{"formula": "tetragonal Rh-Co-Al compound Rh2CoAl4", "sg": "P4/mmm", "case": "substitutional silver impurity at the rhodium site (site 1 of 2), 1 out of 8", "xc": "r2SCAN meta-GGA", "density of electronic states g(E) within roughly 0.4 eV on either side of the Fermi level [states/eV per atom]": 0.476}
{"formula": "monoclinic tin telluride (Sn5Te6)", "sg": "C2/m", "xc": "r2SCAN+rVV10", "density of electronic states g(E) within roughly 0.4 eV on either side of the Fermi level [states/eV per atom]": 0.428}
{"formula": "hexagonal Cu-Sn compound Cu3Sn", "sg": "P63/mmc", "xc": "r2SCAN meta-GGA", "density of electronic states g(E) within roughly 0.4 eV on either side of the Fermi level [states/eV per atom]": 0.248}
{"formula": "hexagonal Ag-In compound Ag2In", "sg": "P-62m", "xc": "GAM", "remark": "doubtful: the k-mesh, or the interpolation on it, may be too coarse", "density of electronic states g(E) within roughly 0.4 eV on either side of the Fermi level [states/eV per atom]": 0.292}
{"formula": "HfNb3Mo2N6", "sg": "P3m1", "case": "Cr substituting for Mo (site 2 of 2), 1 in 8", "xc": "r2SCAN meta-GGA", "density of electronic states g(E) within roughly 0.4 eV on either side of the Fermi level [states/eV per atom]": 0.329, "near-EF spin polarization [%]": 3.03, "net spin magnetisation per cell [Bohr magnetons]": 2.244, "maximum spin magnetic moment on a single atom [Bohr magnetons]": 2.512}
{"formula": "SrCa2YSe4", "sg": "P2/m", "case": "neutral Ca-on-Y antisite, 32-atom cell", "xc": "HSE06 hybrid DFT", "density of electronic states g(E) within roughly 0.4 eV on either side of the Fermi level [states/eV per atom]": 0.210}
{"formula": "tetragonal ZrNbSi2As2", "sg": "P4mm", "case": "substitutional tungsten impurity at the zirconium site, 1 out of 4", "xc": "r2SCAN-L", "density of electronic states g(E) within roughly 0.4 eV on either side of the Fermi level [states/eV per atom]": 0.274}
{"formula": "tetragonal Ru-Ir-Ag compound Ru6IrAg", "sg": "P4/mmm", "case": "neutral ruthenium antisite on the silver site, 32-atom supercell", "xc": "r2SCAN+SOC", "density of electronic states g(E) within roughly 0.4 eV on either side of the Fermi level [states/eV per atom]": 1.088}
{"formula": "rhombohedral Au-Ag-Sn compound Au2AgSn4", "sg": "R-3m", "xc": "SCAN", "density of electronic states g(E) within roughly 0.4 eV on either side of the Fermi level [states/eV per atom]": 0.367}
{"formula": "trigonal chromium titanium selenide (Cr4TiSe8)", "sg": "P-3m1", "case": "substitutional bismuth impurity at the selenium site (4-fold site), 1 out of 16", "xc": "rMS-RPBEl", "density of electronic states g(E) within roughly 0.4 eV on either side of the Fermi level [states/eV per atom]": 0.326, "near-EF spin polarization [%]": 24.54, "net spin magnetisation per cell [Bohr magnetons]": 23.13, "maximum spin magnetic moment on a single atom [Bohr magnetons]": 3.055}
{"formula": "tetragonal hafnium telluride (Hf5Te4)", "sg": "I4/m", "case": "substitutional iridium impurity at the hafnium site (13-fold site), 1 out of 15", "xc": "MS0", "density of electronic states g(E) within roughly 0.4 eV on either side of the Fermi level [states/eV per atom]": 0.568}
{"formula": "hexagonal Ba-Sr-In-Ga compound Ba4SrInGa5", "sg": "P-6m2", "case": "substitutional silicon impurity at the gallium site (3-fold site), 1 out of 20", "xc": "GGA-PBEsol", "density of electronic states g(E) within roughly 0.4 eV on either side of the Fermi level [states/eV per atom]": 0.598}
{"formula": "tetragonal La-Sc-Ga compound LaScGa2", "sg": "P4/mmm", "case": "substitutional strontium impurity at the lanthanum site, 1 out of 8", "xc": "HSEsol", "density of electronic states g(E) within roughly 0.4 eV on either side of the Fermi level [states/eV per atom]": 0.464}
{"formula": "Zr3Se2Te4", "sg": "P-3m1", "case": "Ta substituting for Zr (next to 6 Te), 1 in 12", "xc": "r2SCAN+D3(BJ)", "density of electronic states g(E) within roughly 0.4 eV on either side of the Fermi level [states/eV per atom]": 0.302}
{"formula": "tetragonal Sr-Ca-Al compound SrCa2Al", "sg": "P4/mmm", "case": "neutral strontium antisite on the calcium site, 32-atom supercell", "xc": "GGA-PBEsol", "density of electronic states g(E) within roughly 0.4 eV on either side of the Fermi level [states/eV per atom]": 0.948}
{"formula": "Hf4Zr2C3N3", "sg": "Pmm2", "xc": "mBEEF", "density of electronic states g(E) within roughly 0.4 eV on either side of the Fermi level [states/eV per atom]": 0.238}